We ran LDA (VWN) on Ag (silver) in R-3m and found that its N(E) within ~0.2 eV of EF is 0.274 states/eV per atom and its Fermi velocity averaged over the Fermi surface is 13.18 10⁵ m/s. We ran PBE+D3(BJ) on As replacing S (next to 3 Mo) in VMoS2Se2 in P3m1 (site fraction 1/8) and found that its a-axis lattice constant is 3.231 Å, its c is 11.98 Å, its average nearest-neighbor distance at the 3-coordinate dopant site is 2.526 Å and its ΔV/V (per-atom volumes) is -0.227 %. We ran PET-OMat-S+D3(BJ) (machine-learned potential) on a neutral Si-on-Ge antisite in Ge3Si3N8 in R3 (28-atom cell, from the pure elements) and found that its ΔEf is -2.5 eV. We ran r2SCAN on the (010) surface of SnSi3 in Fmm2 (4.8 Å film, hydrogen-capped) and found that its conduction band minimum below the vacuum level is 3.8 eV. When Sb replacing Mg in chalcopyrite MgSnAs2 in I-42d (site fraction 1/8) is calculated with PBE0, the largest atomic spin magnetic moment is 0.184 Bohr magnetons. When ordered W0.5Mo0.5N(100) surface in Imm2 (7.2 Å slab) is calculated with PBE, the specific surface energy is 1.8 J/m^2. When Ga3N2As(100) surface in I-4m2 (3.5 Å slab) is calculated with PBE, the N(E) within ~0.2 eV of EF is 0.107 states/eV per atom. When Nb4C4N in Cm is calculated with PBE, the average distance between N and its 4 nearest neighbours is 2.184 Å and the average distance between C and its 4 nearest neighbours is 2.186 Å. When the neutral I vacancy in Sr2H3I in P-3m1 (supercell size: 24 atoms) is calculated with PBE0 (remark: doubtful: a missing or small moment may come from starting with too little spin, or none), the theoretical max. energy gap near EF is 1.057 eV, the theoretical E_LUMO − E_HOMO is 0.000 eV, the total spin magnetic moment of the cell is 0.000 Bohr magnetons and the largest atomic spin magnetic moment is 0.000 Bohr magnetons. We ran PBE on Nb replacing Ta (8-fold site) in Mn5Si3-type pentatantalum trisilicide (site fraction 1/20) (remark: doubtful: it includes the strain energy of another functional's geometry) and found that its substitution energy is -0.1 eV. We ran EAM (force field) on a neutral Re vacancy (site 2 of 2) in Re in P63/mmc (36-atom cell, from the pure elements) and found that its ΔEf is 3.5 eV. When the (11-20) face of KBrF6 (potassium hexafluorobromate) in R-3 (11.3 Å slab) is calculated with PBEsol, the specific surface energy is 0.1 J/m^2. When the neutral N vacancy (site 2 of 8) in Ge4SnSiN8 in P1 (supercell size: 28 atoms) is calculated with RPBE (remark: doubtful), the total spin magnetic moment of the cell is 0.481 Bohr magnetons and the largest atomic spin magnetic moment is 0.107 Bohr magnetons. When the neutral Si vacancy (site 4 of 5) in ordered Si0.5Ge0.5 in Imm2 (30-atom supercell, Ge-rich conditions) is calculated with PET-OMat-S (machine-learned potential), the ΔEf is 3.1 eV. When ordered Mg0.6Zn0.4O(010) surface in Immm (6.4 Å slab) is calculated with PBE, the IP is 5.2 eV. When the (010) face of lautite (CuAsS) in Pnma (7.5 Å slab) is calculated with r2SCAN, the mean nearest-neighbor separation is 2.237 Å, the extent of the slab's atomic coordinates along the surface normal is 5.943 Å and the smallest interatomic separation is 2.209 Å. We ran r2SCAN on PdNiSi2(010) surface in P21/m (5.1 Å slab) and found that its N(E) within ~0.2 eV of EF is 0.343 states/eV per atom. When the (001) face of karrooite (magnesium dititanate) in Cmcm (15.2 Å slab) is calculated with PBE, the specific surface energy is 1.1 J/m^2. We ran PBE on ordered Rb0.25Na0.75H in Pm-3m (remark: doubtful: the cell and its end members may not have kept one structure) and found that its mixing enthalpy with respect to Fm-3m NaH and Fm-3m RbH is 96.43 meV atom⁻¹. We ran optB88-vdW on the (100) surface of TaNbAsP in Imm2 (6.7 Å film) and found that its vacuum work function is 5.0 eV. We ran PBE on a (0001) film of Co (about 14 Å thick, with Ni for the outermost Co) and found that its vacuum work function is 4.9 eV. We ran PBE+D3(BJ) on Si4C2SnGe in Pm and found that its theoretical energy gap is 0.3 eV. When Ga replacing Al (14-fold site) in PtNi2Al3 in Cmmm (dopant: Ga, 16.7%) is calculated with LDA, the N(E) within ~0.4 eV of EF is 0.376 states/eV per atom. When a sheet of CrPt3Se8 is calculated with r2SCAN (remark: not the ground state; doubtful), the N(E) within ~0.4 eV of EF is 0.385 states/eV per atom and the near-EF spin polarization is 33.12 %. We ran PBEsol on rutile chromium dioxide(100) surface in P42/mnm (8.8 Å slab) and found that its specific surface energy is 1.1 J/m^2. When AlTaN2O(010) surface in Cc (12.2 Å slab) is calculated with PBE, the mean nearest-neighbor separation is 1.819 Å, the extent of the slab's atomic coordinates along the surface normal is 10.70 Å and the smallest interatomic separation is 1.734 Å. When Fe (iron) in Fm-3m is calculated with PBE, the net magnetization is 1.1 μB per atom. As measured, Fe (bcc α) has a saturation moment per atom of 2.2 μB. When Cu3AlIn2O6(010) surface in C2/m (14.2 Å slab) is calculated with PBEsol, the specific surface energy is 1.1 J/m^2. When Sn3PtS3Se3Te2 in Pm is calculated with PBE (remark: doubtful: it includes the strain energy of another functional's geometry), the formation energy is -0.3 eV/atom. When a sheet of 1T-TaS2 in P-3m1 (4 layers) is calculated with optB88-vdW, the N(E) within ~0.2 eV of EF is 0.520 states/eV per atom. When ordered GaP0.8As0.2(010) surface in Cm (5.8 Å slab) is calculated with PBEsol, the conduction band minimum below the vacuum level is 5.1 eV. We ran PBE0@PBE on the neutral H vacancy in Sr2H2ClBr in P4mm (supercell size: 24 atoms) and found that its theoretical max. energy gap near EF is 3.339 eV, its theoretical E_LUMO − E_HOMO is 2.220 eV, its total spin magnetic moment of the cell is 1 Bohr magnetons and its largest atomic spin magnetic moment is 0.041 Bohr magnetons.